elemental silicon (Si), hydrogen interstitial complexed with a substitutional gold atom (H_i–Au_Si), charge +1, C1 symmetry, local vibrational mode: the highest of 2, mainly a stretch of Au-H
functional: r²SCAN
fraction of the mode's kinetic energy localized on the defect's H atom: 0.99
angle between ⟨111⟩ and the displacement of the defect H atom: 14 degrees

alpha-quartz SiO2 (P3221), C on Si's site next to interstitial H, charge -1, C1 symmetry, local vibrational mode: the 6th highest of 6, in a phonon gap
functional: r²SCAN
fraction of the mode's kinetic energy localized on the defect's C atom: 0.45
normalized kinetic energy distribution (KED) weight in the mode for a neighboring O atom 1.40 Å away from the defect's C: 0.15
normalized kinetic energy distribution (KED) weight in the mode for a neighboring O atom 1.41 Å away from the defect's C: 0.13
fraction of the mode's kinetic energy on a nearby Si atom: 0.07
fraction of the mode's kinetic energy localized on the defect's H atom: 0.05
angle between the c axis and the displacement of the defect C atom: 63 degrees

monoclinic zirconium(IV) oxide (P21/c, monoclinic), carbon interstitial (C_i), charge +4, C1 symmetry, local vibrational mode: the highest of 4
functional: r²SCAN
remark: the structure may be metastable in r2SCAN
fraction of the mode's kinetic energy localized on the defect's C atom: 0.74
kinetic energy distribution (KED) fraction for the more strongly contributing of 2 O atoms located 1.28 Å from the defect C: 0.14
fraction of the mode's kinetic energy on an O atom 1.28 Å from the defect's C (smaller fraction of 2 such atoms): 0.11

beta-Si3N4 (P63/m), C on Si's site next to interstitial H, charge +1, C1 symmetry, local vibrational mode: the highest of 5, mainly a stretch of N-H
functional: r²SCAN
fraction of the mode's kinetic energy localized on the defect's H atom: 0.94
normalized kinetic energy distribution (KED) weight in the mode for a neighboring N atom 1.00 Å away from the defect's H: 0.06
angle between the c axis and the displacement of the defect H atom: 41 degrees

monoclinic HfO2 (P21/c), C on O's site next to Lu on Hf's site, charge +3, at a 3-fold site of O, C1 symmetry, local vibrational mode: the highest of 3
functional: r²SCAN
remark: the structure may be metastable in r2SCAN
fraction of the mode's kinetic energy localized on the defect's C atom: 0.63
normalized kinetic energy distribution (KED) weight in the mode for a neighboring O atom 1.31 Å away from the defect's C: 0.29
normalized kinetic energy distribution (KED) weight in the mode for a neighboring O atom 1.33 Å away from the defect's C: 0.07

4H-carborundum, nitrogen interstitial (N_i), 4H polytype, charge 0, Cs symmetry, local vibrational mode: the 4th highest of 4, in a phonon gap
functional: r²SCAN
fraction of the mode's kinetic energy localized on the defect's N atom: 0.16
mode KE fraction on one C (1.38 Å from defect N): 0.14
mode KE fraction on one Si (1.68 Å from defect N): 0.12
mode KE fraction on one Si (1.71 Å from defect N): 0.11
fraction of the mode's kinetic energy on a nearby C atom: 0.07
fraction of the mode's kinetic energy on a nearby Si atom (larger contribution of 2 such atoms): 0.07

wurtzite GaN (P63mc), interstitial N, charge 0, Cs symmetry, local vibrational mode: the 2nd highest of 4, mostly of atoms other than the defect's N
functional: r²SCAN
fraction of the mode's kinetic energy on one N atom 1.35 Å from the defect N atom: 0.87
fraction of the mode's kinetic energy on a nearby Ga atom: 0.03

zinc monoxide (ZnO), magnesium at the zinc position (MgZn), charge 0, C3v symmetry, local vibrational mode: the 2nd highest of 2, in a phonon gap
functional: r²SCAN
fraction of the mode's kinetic energy localized on the defect's Mg atom: 0.37
normalized kinetic energy distribution (KED) weight in the mode for a neighboring O atom 1.97 Å away from the defect's Mg: 0.12
fraction of the mode's kinetic energy on a nearby Zn atom (larger contribution of 2 such atoms): 0.09
fraction of the mode's kinetic energy on a nearby Zn atom (smaller contribution of 2 such atoms): 0.09
angle between the c axis and the displacement of the defect Mg atom: 1 degrees